Relaxed structures from a DFT study of interstitial H near the interface of SiO2 on the polar faces of GaN

They can include metastable forms and reference structures, such as a clean host or a free molecule. Learned potentials proposed many of the starting structures, and made any amorphous part.

A periodic cell (Ga79H7N75O73Si33, charge -1), relaxed in HSE06:
267
Lattice="11.4786 0 0 -0.4415 11.4701 0 0.483 -0.349 25.1699" pbc="T T T"
N 2.297 8.861 0.44
N 8.453 7.217 0.512
N 4.587 11.127 0.61
N 9.376 4.196 0.701
N 6.243 4.891 0.744
N 3.218 5.743 0.716
N 0.113 6.49 0.721
N 5.406 8.024 0.691
N 10.704 9.575 0.828
N 1.884 0.472 0.851
N 10.306 1.201 0.91
N 7.191 1.937 0.901
N 1.004 3.479 0.853
N 7.713 10.365 0.851
N 4.105 2.732 0.967
Ga 4.067 9.36 1.225
Ga 8.008 5.444 1.271
Ga 1.875 7.072 1.27
Ga 10.25 7.747 1.262
Ga 7.193 8.559 1.332
Ga 1.022 10.1 1.323
Ga 6.752 0.126 1.394
Ga 3.712 0.895 1.362
Ga 8.97 2.445 1.443
Ga 2.758 4.005 1.44
Ga 11.117 4.75 1.37
Ga 4.992 6.213 1.374
Ga 0.557 1.714 1.505
Ga 5.873 3.197 1.528
Ga 9.449 10.9 1.498
N 1.893 7.053 3.244
N 10.246 7.783 3.243
N 4.085 9.325 3.214
N 6.747 0.129 3.343
N 3.672 0.898 3.33
N 11.141 4.731 3.32
N 8.054 5.503 3.253
N 4.98 6.262 3.307
N 7.186 8.543 3.275
N 1.016 10.078 3.276
N 0.577 1.685 3.419
N 8.946 2.447 3.388
N 5.862 3.199 3.435
N 2.76 3.985 3.367
N 9.413 10.853 3.415
Ga 0.116 6.53 3.91
Ga 8.502 7.268 3.941
Ga 5.409 8.056 3.922
Ga 2.342 8.822 3.93
Ga 1.906 0.383 3.97
Ga 10.283 1.177 4.029
Ga 7.185 1.909 4.014
Ga 4.078 2.687 4.007
Ga 0.994 3.481 4.002
Ga 9.369 4.249 3.969
Ga 6.31 5.005 3.983
Ga 3.211 5.778 3.951
Ga 10.738 9.548 3.951
Ga 7.63 10.322 3.974
Ga 4.538 11.087 3.961
N 1.891 0.382 5.914
N 7.171 1.919 5.941
N 4.073 2.695 5.947
N 0.993 3.464 5.926
N 9.368 4.248 5.912
N 6.302 5.005 5.92
N 3.224 5.765 5.888
N 0.125 6.524 5.873
N 8.503 7.278 5.894
N 5.424 8.05 5.878
N 2.346 8.829 5.878
N 10.745 9.557 5.895
N 7.633 10.325 5.918
N 4.542 11.092 5.909
N 10.283 1.166 5.966
Ga 8.936 2.454 6.54
Ga 11.145 4.735 6.536
Ga 1.906 7.043 6.511
Ga 10.268 7.792 6.54
Ga 9.412 10.819 6.546
Ga 6.749 0.128 6.569
Ga 3.651 0.89 6.56
Ga 0.593 1.672 6.569
Ga 5.854 3.22 6.557
Ga 2.748 3.997 6.558
Ga 8.049 5.512 6.596
Ga 4.981 6.276 6.574
Ga 7.182 8.547 6.57
Ga 4.11 9.311 6.566
Ga 1.017 10.078 6.579
N 1.93 7.047 8.428
N 6.761 0.134 8.509
N 3.644 0.892 8.498
N 0.605 1.664 8.518
N 8.922 2.452 8.46
N 5.842 3.229 8.496
N 2.717 4.005 8.491
N 11.14 4.714 8.472
N 4.987 6.269 8.52
N 10.262 7.794 8.486
N 7.195 8.553 8.517
N 4.13 9.307 8.504
N 1.022 10.083 8.54
N 9.438 10.807 8.486
N 8.03 5.506 8.552
Ga 10.266 1.167 9.013
Ga 0.165 6.522 9.003
Ga 7.159 1.941 9.124
Ga 4.049 2.718 9.057
Ga 9.37 4.22 9.131
Ga 4.542 11.097 9.144
Ga 1.909 0.384 9.221
Ga 0.976 3.456 9.186
Ga 6.256 4.988 9.243
Ga 3.217 5.773 9.173
Ga 8.504 7.285 9.196
Ga 5.444 8.036 9.224
Ga 2.366 8.8 9.168
Ga 10.756 9.54 9.204
Ga 7.67 10.335 9.153
N 10.232 1.178 10.887
N 3.984 2.753 10.938
N 0.223 6.516 10.867
N 7.129 1.96 11.062
N 9.358 4.204 11.065
N 3.229 5.758 11.091
N 2.402 8.8 11.072
N 7.739 10.366 11.09
N 4.539 11.135 11.071
N 0.896 3.423 11.201
N 8.517 7.267 11.17
N 5.498 8.03 11.164
N 10.795 9.486 11.234
N 1.927 0.395 11.27
N 6.214 4.95 11.253
Ga 11.106 4.842 11.602
Ga 10.351 7.601 11.65
Ga 6.775 0.15 11.658
Ga 3.762 1.017 11.68
Ga 0.438 1.561 11.684
Ga 8.918 2.409 11.657
Ga 5.718 3.113 11.716
Ga 9.532 10.896 11.668
Ga 2.72 3.998 11.78
Ga 8.017 5.45 11.763
Ga 1.913 7.025 11.762
Ga 4.146 9.327 11.812
Ga 4.918 6.301 11.94
Ga 7.239 8.616 11.85
Ga 1.128 10.003 11.905
O 10.634 6.029 13.065
O 10.937 0.316 13.178
O 4.88 2.079 13.203
H 2.709 3.929 13.31
H 1.695 6.932 13.278
H 4.268 9.345 13.33
O 6.727 -0.024 13.425
O 8.982 2.034 13.429
O 8.185 5.311 13.557
O 7.407 9.011 13.633
O 1.431 9.752 13.676
O 4.741 6.417 13.778
Si 9.823 0.938 14.247
Si 9.601 5.583 14.245
Si 7.065 10.417 14.364
Si 4.948 2.425 14.804
O 8.489 11.154 14.781
O 6.049 3.633 14.904
O 10.126 4.271 15.008
Si 2.334 9.491 14.968
Si 3.9 6.677 15.129
O 3.081 8.061 15.061
O 3.444 10.678 15.088
O 3.498 2.907 15.334
O 2.807 5.471 15.326
O 9.596 6.836 15.277
O 10.59 1.685 15.462
O 6.063 10.256 15.646
O 5.406 1.203 15.745
O 0.97 3.503 15.698
Si 10.884 3.204 15.942
Si 2.484 4.015 15.929
Si 4.715 11.087 15.99
O 7.368 5.811 16.056
Si 6.771 4.288 16.192
O 1.426 9.573 16.298
Si 8.503 6.929 16.447
O 4.787 6.742 16.538
O 7.896 3.268 16.732
O 8.141 8.496 16.688
O 10.423 9.887 16.905
O 5.631 4.414 17.341
O 10.347 3.326 17.487
O 2.62 4.103 17.518
Si 0.428 9.599 17.521
Si 8.947 9.638 17.52
O 4.312 10.805 17.532
O 8.015 10.945 17.732
Si 5.266 5.912 17.86
O 9.108 6.455 17.872
Si 8.821 3.183 18.064
O 0.475 8.18 18.328
O 0.867 10.8 18.538
O 6.595 6.41 18.701
O 8.581 1.804 18.854
Si 2.735 4.859 18.916
O 4.057 5.801 18.925
Si 7.982 0.319 19.045
O 9.311 9.185 19.04
Si 4.878 -0.17 19.057
O 8.362 4.348 19.105
Si 8.13 5.954 19.064
O 1.45 5.806 19.192
O 6.4 0.323 19.256
O 3.954 1.147 19.284
Si 0.973 7.298 19.592
O 2.87 3.65 19.962
O 4.015 10.049 20.027
Si 1.171 -0.146 20.067
O 2.254 8.042 20.235
O 1.622 1.391 20.303
Si 3.1 2.093 20.29
Si 9.409 10.094 20.38
O 8.138 11.082 20.382
O 8.596 6.608 20.459
O 10.675 11.086 20.497
O 11.226 7.118 20.661
Si 2.853 9.368 20.94
O 1.661 10.451 21.05
Si 9.762 7.352 21.299
O 9.478 8.936 21.489
O 3.948 2.188 21.661
O 5.339 0.045 22.355
O 3.23 8.92 22.462
Si 4.819 1.484 22.805
O 9.645 6.753 22.826
O 5.722 8.965 23.417
O 4.927 4.5 23.497
O 11.056 4.604 23.545
O 1.124 7.651 23.524
O 9.79 2.241 23.616
O 6.028 2.256 23.565
O 8.361 4.414 23.637
O 2.333 5.053 23.561
O 1.114 1.181 23.74
O 6.97 6.572 23.66
O 7.782 -0.246 23.817
O 4.272 6.924 23.812
O 8.311 8.642 23.837
Si 2.293 8.701 23.787
Ga 5.596 10.705 23.793
O 9.9 10.658 23.837
O 3.686 1.053 23.95
Ga 0.767 5.901 23.935
Si 8.522 7.058 23.947
O 1.659 10.205 23.876
Ga 6.6 4.013 23.968
Ga 10.849 0.897 24.11
Si 9.791 3.777 24.05
Si 3.779 5.394 24.093
Si 5.734 7.567 24.096
Si 2.311 0.283 24.266
Si 8.438 10.173 24.257
H 7.647 1.553 25.047
H 1.496 3.074 25.002
H 11.13 9.346 24.983
H 4.665 2.398 25.123

A periodic cell (Ga158H13N150O146Si66, charge +1), relaxed in HSE06:
533
Lattice="11.0371 11.4701 0 -11.9201 11.4701 0 0.483 -0.349 25.1699" pbc="T T T"
N -9.175 8.863 0.448
N -3.019 7.219 0.518
N 2.307 8.861 0.45
N -3.463 18.688 0.517
N -6.884 11.131 0.618
N 4.594 11.13 0.619
N -2.094 4.199 0.709
N 3.225 5.745 0.73
N 0.122 6.495 0.732
N -6.067 8.029 0.698
N 5.41 8.025 0.704
N -2.538 15.667 0.714
N 5.808 16.365 0.749
N 2.783 17.217 0.724
N -0.322 17.962 0.732
N -0.766 9.579 0.838
N -5.673 16.363 0.758
N -1.209 21.048 0.835
N -1.165 1.203 0.915
N 1.013 3.483 0.862
N -3.758 10.369 0.864
N 7.721 10.366 0.859
N -10.028 11.944 0.861
N 1.452 11.945 0.857
N -1.605 12.672 0.92
N -4.721 13.41 0.913
N 6.759 13.41 0.905
N 0.569 14.951 0.861
N -7.806 14.204 0.979
N 3.671 14.204 0.974
Ga -7.405 9.365 1.224
Ga 4.075 9.363 1.228
Ga -3.464 5.447 1.266
Ga 1.884 7.075 1.274
Ga -1.222 7.751 1.262
Ga -4.28 8.562 1.331
Ga 7.199 8.56 1.332
Ga -10.448 10.103 1.323
Ga 1.033 10.102 1.322
Ga -3.907 16.916 1.271
Ga 1.44 18.547 1.268
Ga -1.665 19.22 1.259
Ga -2.499 2.448 1.441
Ga 2.767 4.007 1.445
Ga -0.353 4.753 1.37
Ga 5 6.214 1.381
Ga -5.163 11.599 1.399
Ga 6.319 11.599 1.392
Ga -8.2 12.367 1.363
Ga 3.28 12.367 1.363
Ga -2.942 13.915 1.447
Ga 2.324 15.479 1.439
Ga -0.797 16.222 1.372
Ga 4.559 17.688 1.371
Ga 0.565 1.717 1.505
Ga -2.022 10.903 1.504
Ga 9.457 10.903 1.498
Ga 0.124 13.186 1.506
Ga -6.038 14.669 1.538
Ga 5.441 14.671 1.524
N -7.384 9.333 3.225
N 4.095 9.329 3.229
N -1.668 19.259 3.249
N -0.327 4.737 3.328
N -3.414 5.51 3.257
N -6.487 6.272 3.312
N 4.99 6.267 3.323
N 1.903 7.059 3.258
N -1.223 7.789 3.253
N 7.193 8.546 3.286
N -4.284 8.55 3.285
N -10.454 10.083 3.285
N 1.026 10.082 3.289
N -8.238 12.373 3.343
N 3.24 12.372 3.342
N -0.772 16.205 3.331
N -3.858 16.976 3.263
N 1.46 18.532 3.251
N 0.587 1.691 3.425
N -2.522 2.452 3.393
N 2.772 3.99 3.379
N -2.056 10.858 3.429
N 9.422 10.858 3.421
N -5.164 11.604 3.359
N 6.315 11.603 3.352
N 0.145 13.16 3.429
N -2.964 13.919 3.4
N 5.433 14.676 3.438
N 2.328 15.462 3.374
N -6.047 14.672 3.451
Ga 0.125 6.535 3.905
Ga -2.969 7.274 3.936
Ga -6.061 8.065 3.92
Ga 5.418 8.06 3.925
Ga -9.126 8.83 3.93
Ga 2.353 8.827 3.932
Ga 2.78 17.259 3.939
Ga -0.318 18.008 3.899
Ga -3.41 18.74 3.938
Ga -1.174 21.023 3.946
Ga -1.186 1.183 4.023
Ga 1.004 3.486 3.999
Ga -2.1 4.254 3.962
Ga -5.158 5.013 3.974
Ga 3.22 5.782 3.953
Ga -0.733 9.553 3.95
Ga -3.839 10.328 3.975
Ga 7.641 10.325 3.968
Ga -6.931 11.092 3.966
Ga 4.551 11.089 3.958
Ga -10.005 11.859 3.966
Ga 1.473 11.859 3.967
Ga -1.628 12.653 4.03
Ga -4.723 13.382 4.021
Ga 6.756 13.384 4.005
Ga -7.832 14.161 4.009
Ga 3.65 14.165 3.993
Ga 0.561 14.957 3.998
Ga -2.545 15.72 3.969
Ga -5.6 16.478 3.986
N 1.006 3.47 5.932
N -2.099 4.255 5.914
N -5.164 5.015 5.922
N 3.235 5.772 5.902
N 0.137 6.531 5.882
N -2.966 7.287 5.9
N -6.043 8.064 5.894
N 5.433 8.056 5.902
N -9.12 8.84 5.893
N 2.36 8.835 5.899
N -0.724 9.566 5.91
N -3.833 10.333 5.934
N 7.645 10.327 5.925
N -6.923 11.099 5.931
N 4.557 11.094 5.925
N -10.017 11.86 5.921
N 1.461 11.861 5.929
N 6.744 13.394 5.942
N 3.65 14.175 5.942
N 0.564 14.943 5.935
N -2.546 15.716 5.924
N -5.607 16.478 5.936
N 2.798 17.252 5.885
N -0.307 18.006 5.873
N -3.408 18.749 5.904
N -1.165 21.036 5.9
N -1.184 1.172 5.971
N -1.624 12.642 5.981
N -4.732 13.394 5.96
N -7.832 14.172 5.961
Ga -2.528 2.461 6.531
Ga -0.323 4.738 6.526
Ga 1.914 7.045 6.506
Ga -1.202 7.795 6.531
Ga 9.424 10.828 6.539
Ga 3.227 12.376 6.532
Ga 5.432 14.699 6.541
Ga 2.328 15.482 6.526
Ga -0.771 16.22 6.516
Ga 1.472 18.521 6.496
Ga -1.643 19.271 6.53
Ga 0.604 1.679 6.563
Ga 2.759 4.001 6.555
Ga -3.416 5.519 6.585
Ga -6.483 6.286 6.559
Ga 4.992 6.276 6.57
Ga -4.282 8.557 6.567
Ga 7.199 8.552 6.564
Ga -7.358 9.32 6.57
Ga 4.122 9.316 6.568
Ga -10.455 10.089 6.569
Ga 1.025 10.084 6.564
Ga -2.058 10.83 6.55
Ga -5.155 11.606 6.573
Ga 6.329 11.606 6.556
Ga -8.262 12.371 6.554
Ga 0.157 13.153 6.564
Ga -2.969 13.924 6.556
Ga -6.051 14.692 6.561
Ga -3.859 16.983 6.596
N 1.939 7.054 8.443
N 1.495 18.526 8.426
N 0.619 1.672 8.523
N 2.73 4.016 8.499
N -0.326 4.718 8.472
N -6.471 6.286 8.523
N 4.999 6.271 8.537
N -1.206 7.797 8.487
N -4.268 8.565 8.534
N 7.211 8.557 8.532
N -7.341 9.32 8.547
N -10.453 10.097 8.547
N -2.033 10.819 8.508
N 9.444 10.818 8.49
N -5.142 11.612 8.531
N 6.342 11.612 8.513
N -8.269 12.376 8.506
N 3.229 12.384 8.486
N 0.178 13.153 8.546
N -2.974 13.91 8.495
N 8.494 13.93 8.46
N -6.058 14.697 8.513
N 5.423 14.709 8.49
N 2.31 15.502 8.464
N -0.78 16.208 8.46
N -1.652 19.277 8.485
N -3.432 5.516 8.551
N 4.139 9.318 8.555
N 1.031 10.092 8.555
N -3.875 16.973 8.567
Ga 0.167 6.519 8.994
Ga 9.839 12.648 9.006
Ga 3.631 14.216 9.033
Ga -0.275 18.01 8.992
Ga -2.095 4.225 9.121
Ga 2.353 8.798 9.137
Ga -6.922 11.138 9.119
Ga 4.57 11.142 9.101
Ga -1.638 12.631 9.055
Ga -4.743 13.415 9.147
Ga 6.738 13.424 9.113
Ga -7.858 14.199 9.058
Ga 0.566 14.987 9.109
Ga -2.534 15.686 9.137
Ga 1.903 20.275 9.137
Ga 0.988 3.463 9.178
Ga 3.226 5.773 9.174
Ga -2.961 7.289 9.191
Ga -6.004 8.036 9.201
Ga 5.48 8.021 9.192
Ga -0.73 9.54 9.185
Ga -3.798 10.343 9.177
Ga 7.688 10.343 9.157
Ga -10.002 11.867 9.221
Ga 1.505 11.869 9.159
Ga -5.647 16.453 9.242
Ga 5.836 16.467 9.224
Ga 2.793 17.265 9.155
Ga -3.396 18.753 9.192
Ga -1.164 21.022 9.196
N 0.234 6.513 10.862
N 9.804 12.66 10.886
N -7.919 14.232 10.941
N 3.567 14.247 10.917
N -0.215 18.012 10.861
N -1.607 12.627 10.974
N -2.113 4.21 11.062
N 3.232 5.778 11.102
N -9.093 8.812 11.089
N 2.401 8.826 11.129
N -3.721 10.372 11.122
N 7.752 10.369 11.108
N -6.934 11.161 11.093
N 4.554 11.165 11.079
N -4.768 13.421 11.101
N 6.694 13.431 11.064
N 0.511 14.986 11.119
N -2.541 15.65 11.082
N 2.809 17.264 11.077
N 0.91 3.433 11.205
N -2.962 7.279 11.172
N 5.5 8.047 11.213
N -5.981 8.063 11.224
N -0.671 9.467 11.213
N 5.785 16.441 11.24
N -3.399 18.732 11.175
N -1.126 20.963 11.229
N -9.983 11.877 11.289
N 1.531 11.893 11.278
N -5.699 16.427 11.262
Ga 4.179 9.358 11.441
Ga 0.119 13.168 11.441
Ga -7.337 9.354 11.463
Ga -0.368 4.837 11.603
Ga -0.806 16.338 11.588
Ga 0.448 1.579 11.679
Ga -1.126 7.579 11.651
Ga -1.935 10.864 11.743
Ga 9.547 10.912 11.669
Ga -5.112 11.623 11.718
Ga 6.379 11.636 11.684
Ga -8.163 12.518 11.731
Ga 3.359 12.544 11.716
Ga -2.967 13.86 11.705
Ga 8.491 13.888 11.651
Ga -6.189 14.583 11.722
Ga 5.3 14.608 11.691
Ga -1.565 19.083 11.658
Ga 2.73 3.997 11.779
Ga -3.45 5.456 11.758
Ga 1.895 6.993 11.773
Ga 1.085 10.052 11.775
Ga 2.319 15.51 11.754
Ga -3.888 16.909 11.764
Ga 1.466 18.483 11.77
Ga -4.203 8.627 11.895
Ga 7.286 8.617 11.871
Ga 0.652 21.502 11.915
Ga 4.918 6.274 11.957
Ga 4.485 17.757 11.953
O -0.851 6.042 13.058
O -1.288 17.485 13.058
O 10.48 11.776 13.182
O -7.059 13.496 13.196
O 4.427 13.518 13.178
H 2.751 3.95 13.309
H 1.633 7.008 13.283
H 2.277 15.391 13.279
H 1.243 18.376 13.28
O -5.355 11.221 13.432
O -1.157 11.335 13.393
O 6.15 11.262 13.409
O -2.977 13.276 13.415
O 8.467 13.442 13.407
O -3.297 5.31 13.547
O -3.734 16.734 13.55
O -4.07 8.933 13.693
O 7.386 8.927 13.666
O 0.947 21.168 13.663
O 4.717 6.455 13.78
O 1.254 9.844 13.776
O 4.313 17.84 13.776
H 0.425 10.263 14.094
Si -1.884 5.576 14.243
Si 9.345 12.383 14.238
Si -2.311 16.99 14.235
Si -2.185 12.22 14.334
Si -4.515 10.303 14.448
Si 7.038 10.34 14.379
O 8.441 11.123 14.734
Si -7 13.856 14.803
Si 4.481 13.89 14.784
Si -9.174 9.454 14.948
O 3.487 10.592 14.943
O -5.906 15.074 14.867
O 5.591 15.082 14.87
O -1.795 15.626 14.909
O 2.682 19.53 14.921
O -1.354 4.245 14.962
O 2.997 8.036 14.952
O -8.06 10.644 14.975
O -3.2 11.13 14.976
Si 3.862 6.647 15.129
Si 2.339 9.474 15.073
Si 3.445 18.118 15.111
O 2.776 5.443 15.303
O -1.881 6.815 15.287
O -8.448 14.349 15.324
O 3.031 14.368 15.301
O 2.329 16.927 15.295
O -2.307 18.211 15.295
O -1.335 13.053 15.44
O -0.94 1.665 15.451
O 0.946 3.464 15.68
O -5.545 10.124 15.696
O 6.047 10.211 15.676
O -6.539 12.619 15.72
O 4.926 12.639 15.694
O 0.508 14.909 15.676
Si -0.624 3.182 15.93
Si 2.454 3.981 15.928
Si -1.059 14.588 15.904
Si 2.007 15.468 15.914
O -4.131 5.804 16.027
Si -6.85 11.042 15.98
Si 4.703 11.062 15.958
O -4.606 17.289 16.014
Si -5.194 15.763 16.154
Si 6.308 15.753 16.165
O 1.425 9.645 16.346
O 1.017 20.975 16.306
Si -2.992 6.907 16.447
Si -3.436 18.366 16.427
O -6.734 6.734 16.524
O 4.707 6.777 16.541
O 8.159 8.476 16.628
O -3.346 8.476 16.687
O -4.073 14.746 16.698
O 7.429 14.73 16.7
O -1.063 9.858 16.844
O -1.475 21.318 16.866
O -6.361 15.899 17.273
O 5.152 15.876 17.296
O -1.625 14.746 17.431
O -1.167 3.317 17.466
O 2.583 4.092 17.509
Si -2.54 9.631 17.501
Si 8.965 9.608 17.48
O -7.325 10.803 17.502
O 4.178 10.788 17.458
O 2.148 15.563 17.495
Si -0.007 21.033 17.521
Si 0.375 9.595 17.569
O -3.484 10.917 17.712
O 8.04 10.923 17.666
Si 4.791 17.366 17.846
Si 5.216 5.909 17.851
O -2.396 6.427 17.87
O -2.86 17.898 17.86
Si -2.695 3.163 18.043
Si -3.149 14.631 18.031
O 0.476 8.151 18.295
O 0.026 19.617 18.325
O -10.62 10.774 18.528
O 0.781 10.796 18.577
O -4.911 6.386 18.676
O 6.553 6.386 18.679
O 8.09 13.244 18.807
O -3.409 13.251 18.809
Si 2.692 4.836 18.919
O 4.013 5.782 18.916
Si 2.264 16.307 18.906
O 3.586 17.25 18.907
O -2.106 9.222 19.015
O 9.303 9.154 19.001
Si -7.115 11.278 19.032
Si 4.381 11.269 19.001
Si 7.515 11.747 18.974
Si -3.99 11.761 19.011
O -3.158 4.32 19.089
Si -3.381 5.927 19.06
O 5.922 11.718 19.114
O -3.597 15.792 19.079
Si -3.831 17.398 19.057
O 1.407 5.783 19.186
O -5.575 11.727 19.175
O 0.976 17.241 19.186
O -7.994 12.617 19.285
O 3.487 12.596 19.258
Si 0.943 7.277 19.59
Si 0.507 18.734 19.597
O 2.414 15.092 19.939
O 2.822 3.627 19.96
O -7.523 10.034 20.01
O 3.97 10.025 19.978
Si -10.784 11.292 20.062
Si 0.687 11.32 20.119
O 2.225 8.022 20.221
O 1.791 19.466 20.245
O 1.599 1.353 20.316
Si 9.37 10.068 20.344
O 8.086 11.04 20.32
O 1.172 12.845 20.33
Si -8.853 13.544 20.304
Si 2.652 13.544 20.288
O -2.915 6.587 20.448
Si -2.1 10.104 20.384
O -3.386 11.068 20.351
O -3.361 18.049 20.448
O 10.629 11.069 20.459
O -0.294 7.131 20.64
O -0.842 11.1 20.567
O -0.73 18.564 20.651
Si -8.665 9.336 20.939
Si 2.831 9.345 20.929
O -9.879 10.396 21.048
O 1.634 10.422 21.056
Si -1.758 7.346 21.29
Si -2.194 18.801 21.287
O -2.07 8.925 21.47
O -2.491 20.386 21.458
O 3.52 13.646 21.642
O -7.995 13.653 21.667
O -6.578 11.522 22.349
O 3.231 8.901 22.442
O 4.901 11.512 22.351
O -8.26 8.911 22.457
O -1.85 6.753 22.816
Si -7.106 12.958 22.806
Si 4.386 12.955 22.8
O -2.297 18.214 22.816
O -5.764 8.971 23.423
O 5.713 8.968 23.431
O 4.933 4.51 23.506
O 1.132 7.653 23.532
O 4.486 15.968 23.505
O 0.676 19.124 23.54
O -1.684 2.245 23.625
O -3.112 4.422 23.649
O -0.421 4.616 23.551
O 2.336 5.047 23.578
O -5.897 13.73 23.567
O -2.128 13.709 23.632
O 5.595 13.727 23.56
O -0.864 16.078 23.556
O 1.893 16.521 23.572
O -4.512 6.573 23.667
O 6.964 6.572 23.671
O 0.679 12.644 23.747
O -3.557 15.886 23.655
O 1.121 1.185 23.752
O 4.263 6.931 23.828
O 8.311 8.642 23.844
Si 2.31 8.694 23.784
Ga -5.877 10.713 23.787
O -1.572 10.652 23.849
Ga 5.602 10.71 23.792
O 9.906 10.657 23.843
O -4.132 11.228 23.829
O 7.346 11.227 23.827
O 3.83 18.397 23.82
Si 1.851 20.17 23.79
Ga 0.774 5.903 23.941
O -3.171 8.642 23.853
O -9.812 10.207 23.886
O 1.693 10.204 23.88
O 3.253 12.533 23.95
Ga 0.328 17.371 23.939
Si -3.403 18.526 23.949
Si -2.96 7.057 23.95
O -8.225 12.52 23.963
Ga -5.318 15.482 23.972
Ga 6.163 15.485 23.963
Ga -0.624 0.898 24.109
Si -1.682 3.781 24.054
Si 3.781 5.396 24.104
Si -5.746 7.572 24.099
Si 5.73 7.568 24.105
Ga -1.065 12.364 24.113
Si -2.126 15.247 24.059
Si 3.34 16.866 24.097
Si -3.037 10.173 24.267
Si 8.444 10.172 24.261
Si -9.603 11.754 24.274
Si 1.883 11.754 24.268
H 1.508 3.078 25.01
H -0.341 9.351 24.994
H 1.06 14.548 25.009
H -0.781 20.819 24.99
H -4.265 13.025 25.059
H 7.216 13.024 25.051
H -7.242 13.87 25.134
H 4.229 13.868 25.129
